Simulation summary

Compound & Symmetry & System & Method & Remark & Result \\
\hline
Au_1 on clean RuAl(110) & - & - & transition-state theory on r2SCAN+rVV10 with rev-vdW-DF2's prefactor & this method missed its lab check on barriers; the program warned about an electronic state; the slab's magnetism may be an artefact & per-path rate constant for hopping in the lowest-barrier direction at 25 °C 1.6e+07 s⁻¹; per-path rate constant for hopping in the lowest-barrier direction at 100 °C 1.5e+08 s⁻¹; per-path rate constant for hopping in the lowest-barrier direction at 250 °C 1.9e+09 s⁻¹; per-path rate constant for hopping in the lowest-barrier direction at 400 °C 7.9e+09 s⁻¹ \\
bare, unpassivated (10$\bar{1}$0) GaN & - & N atom (in C6H16NSi; bonded to 2 C and Si, and to Ga of the surface) of reacted SiH3(NiPr2) (split into C6H16NSi (on Ga and N) and H (on Ga)), coverage 1.01 per nm² & HSE06 ΔSCF on r2SCAN+rVV10 geometries & not checked against measurements; other products may be lower & N 1s binding energy shift relative to N bonded to 2 C and Si in gas-phase SiH$_3$(NiPr$_2$) 0.79 eV \\
amorphous indium gallium zinc oxide with an atomic ratio of In:Ga:Zn = 1:3:2 & - & O atom (of those within 4 Å) whose 1s level changes most at an O vacancy (charge 0) & r2SCAN with a full core hole & such values missed their lab check; a learned potential made the glass; some sites include a lasting rearrangement of the glass & O K-edge XANES onset energy shift with respect to the same atom in the defect-free host, 32-site average -0.19 eV; minimum signed shift among 32 sites of the O K-edge NEXAFS onset from that of the same atom in the defect-free cell -0.74 eV; shift of the O K-edge absorption threshold with respect to the same atom in the absence of the defect, maximum across 32 sites 0.40 eV; site-to-site variation in the shift of the oxygen K-edge onset (1σ, 32 sites) 0.34 eV; shift in the O K-edge absorption threshold from that of the same atom with no defect, average of the 10 sites with bonds to 2 gallium and 1 zinc atoms -0.10 eV; shift in the O K-edge absorption threshold from that of the same atom with no defect, average of the 5 sites with bonds to 1 gallium and 3 zinc atoms -0.07 eV \\
rutile GeO2 & P42/mnm & Ba on Ge's site, with the pure elements as reservoirs & hybrid DFT (HSE06) & not converged with the cell's size; not checked against measurements & formation energy E$_f$ of the defect with charge +1 for a Fermi level at the top of the valence band 8.09 eV \\
am-Ga$_2$O$_3$ & - & O atom (neighbours Ga at 1.82 Å (which has 4 O), Ga at 1.89 Å (4 O), Ga at 1.93 Å (4 O)), defect-free, quenched sample 5, 1 eV broadening, energy scale calibrated to ZnO's measured peak & r2SCAN with half a core hole & such values missed their lab check; a learned potential made the glass & photon energy at which the O K-edge absorption cross section first reaches 0.25 Mb 533.20 eV; normalized first moment of the O K-edge XAS spectrum over 528–548 eV 539.35 eV; X-ray absorption peak energy E$_p$ (O K edge, 1st of 3 peaks) 534.7 eV; E$_{peak}$ (O K-edge XAS, 2nd of 3 peaks) 536.3 eV; oxygen K-edge NEXAFS peak position (3rd peak out of 3) 538.3 eV \\
θ-Al$_2$O$_3$ & - & pair made of magnesium incorporated on the aluminum sublattice and hafnium incorporated on the aluminum sublattice, charge -1, spin 1/2, on the Al site with 6 O at a mean 1.93 Å and the Al site with 6 O at a mean 1.93 Å, about C1 symmetry, nucleus: Al with 4 O at 1.75 to 1.80 Å, 3.01 Å from the atom with the most spin & PBEsol on HSE06 geometries & - & ²⁷Al quadrupolar coupling constant -5.46 MHz; spin density integrated over the atom's Voronoi cell 0.091 electrons \\
oxidation of the Si–H bond in the SiGe cluster model Si(GeH$_3$)(SiH$_3$)$_2$–H by H$_2$O$_2$ in aqueous solution & - & 3 further explicit waters, etchant at 1 mol/L, multistep oxidation & r2SCAN-D4/SMD//B3LYP-D4 & this method missed its lab check & free energy of the pre-reaction complex with respect to the isolated reactants at 25 °C 30.8 kJ mol⁻¹; ΔG of the adduct intermediate with respect to the separate reactants at 25 °C 88.0 kJ mol⁻¹; Gibbs free energy of TS2 (H–O bond formation, Si–H and O–O bond cleavage) relative to the separated reactants at 25 °C 101.1 kJ mol⁻¹; ΔG(separated reactants → product complex) at 25 °C -378.7 kJ mol⁻¹ \\
Rh-on-Rh(211) thermal ALD (pulse sequence: Rh(acac)3, O$_2$, H$_2$) & - & doses: 10 Pa for 2 s then 100 Pa for 10 s then 100 Pa for 10 s, with 5 s purges, acac: acetylacetonate & a mean-field microkinetic model on rev-vdW-DF2 (worse than guessing on published processes) & this model missed its lab check; every site acts as a step edge in the model; the model has no sink for the precursor's carbon, so any that stays limits growth; no sign that the precursor is stable; saturation is unsure, as dense layers rebuild the surface; the precursor may go on decomposing, so the real window may end far lower; the film may be impure & upper temperature limit of the ALD window (scanned from 50 to 400 °C) 400 °C \\
polar Pca2₁ phase of HfO$_2$ with 6.25 cat.% Ca and compensating vacancies on 3.12% of O sites & - & (001) film at -2% biaxial strain, one quasi-random Hf30Ca2O62 cell, uniform polarization reversal with oxygen crossing the cation planes, through Pbcm & DFT (r2SCAN) & not checked against measurements & ferroelectric switching barrier 143.8 meV per formula unit; total energy change on polarization reversal with the dopant configuration frozen 0.0 meV per formula unit; P$_s$ along c (ΔP/2) 64.6 μC cm⁻² \\
bixbyite Sc$_2$O$_3$ & - & pair made of hydrogen in an interstitial position and fluorine incorporated on the oxygen sublattice, charge -1, C1 symmetry, local vibrational mode: the 3rd highest of 3 & RPBE at r2SCAN's lattice & - & harmonic frequency calculated in the 80-atom host supercell with one k-point 891 cm^-1 \\
beta-Si$_3$N$_4$ & - & pair made of phosphorus incorporated on the silicon sublattice and germanium incorporated on the silicon sublattice, charge 0, spin 1/2, about C1 symmetry, nucleus: P with 4 N at 1.57 to 1.67 Å, part of the defect, 3.07 Å from the atom with the most spin & hybrid DFT (HSE06) & this charge is never the stable one; the isotropic part lacks core polarization & smallest-magnitude principal value of the ³¹P hyperfine tensor 141 MHz; ³¹P A-tensor principal component of second-largest magnitude 143 MHz; ³¹P HFC A$_{zz}$ (principal value of largest magnitude) 196 MHz \\
[Hg(C$_2$O$_4$)(OH)(H$_2$O)]- (solvent: water) & - & distorted seesaw, singlet, ligand bound by 2 carboxyl O; ligand, in any protonation state: oxalate & ωB97M-V/SMD//B3LYP-D4 with no outer waters & - & smallest Wiberg bond index for carboxy O atoms bound to Hg 0.05; highest Hg–O(carboxyl) Wiberg bond order 0.28; Wiberg bond order of the Hg–hydroxide bond 0.48 \\